{"compound": "VGe", "space_group": "P213", "method": "r2SCAN meta-GGA", "density [g/cm³]": 7.23, "formation energy ΔE_cp relative to the most competing phases [meV/atom]": 75, "energy of cohesion [eV/atom]": 4.54, "DOS at the Fermi level [per eV per atom]": 0.46}
{"compound": "InSbSeS2", "space_group": "R-3m", "method": "r2SCAN+rVV10", "heat of formation [eV/atom]": -0.48}
{"compound": "Ni3InGaGe", "space_group": "P-6m2", "method": "r2SCAN meta-GGA", "shear modulus of elasticity [GPa]": 67, "Young's modulus [GPa]": 174}
{"compound": "Fe4RuSi5", "space_group": "P4/mmm", "method": "r2SCAN meta-GGA", "volume per atom [A^3/atom]": 10.6}
{"compound": "Cs2NdIO6", "space_group": "Fm-3m", "method": "r2SCAN+rVV10", "heat of formation [eV/atom]": -1.81}
{"compound": "2H-CuScO2", "space_group": "P63/mmc", "method": "r2SCAN meta-GGA", "heat of formation [eV/atom]": -2.59}
{"compound": "Mg2SnAs2Se(116) surface", "space_group": "I-4m2", "method": "r2SCAN meta-GGA", "IP [eV]": 5.50}
{"compound": "SnAs2", "space_group": "Pnma", "system": "temperature: 300", "method": "Boltzmann equation in the hybrid HSE06", "phonon ⟨Γ/ω⟩ at 300 K (HSE06, BTE) [%]": 0.50, "proportion of lattice thermal conductivity due to interband phonon tunnelling at 300 K (Boltzmann transport, HSE06) [%]": 0.82}
{"compound": "HfTaAl6", "space_group": "P4/mmm", "method": "r2SCAN meta-GGA", "volume per atom [A^3/atom]": 16.3}
{"compound": "Nb5N6", "space_group": "P6_3/mcm", "method": "DFT (PBEsol)", "theoretical E_g [eV]": 0.00}
{"compound": "NaBi3", "space_group": "P4/mmm", "method": "r2SCAN meta-GGA", "width of the transparency window above the lowest plasmon [eV]": 0.15, "width of the energy window where the principal components of Re ε differ in sign [eV]": 0.35, "C* (CIE L*C*h)": 1, "CIELAB L*": 96, "a* (CIE 1976 L*a*b*)": 0.00, "color coordinate b*": 1}
{"compound": "ThIr3B2", "space_group": "P6/mmm", "method": "r2SCAN meta-GGA", "remark": "the magnetic order is undecided", "magnetic moment [μB per atom]": 0.00}
{"compound": "cinnabar-type HgSe", "method": "r2SCAN meta-GGA", "density [g/cm³]": 8.34, "formation energy ΔE_cp relative to the most competing phases [meV/atom]": -155, "energy of cohesion [eV/atom]": 1.76, "expt.": "HgSe (F-43m): cohesive energy 1.78 eV per atom (heats of formation); HgSe (tiemannite, F-43m): density 8.2 g/cm³"}
{"compound": "Tl2AgGa3Al4S12", "space_group": "P2_1", "method": "r2SCAN meta-GGA", "density [g/cm³]": 3.91, "formation energy ΔE_cp relative to the most competing phases [meV/atom]": 12, "energy of cohesion [eV/atom]": 3.94}
{"compound": "BaGaN", "space_group": "P4/nmm", "method": "r2SCAN meta-GGA", "heat of formation [eV/atom]": -0.59}
{"compound": "W2HCl5", "space_group": "Cm", "method": "r2SCAN+U+rVV10", "volume per atom [A^3/atom]": 22.5}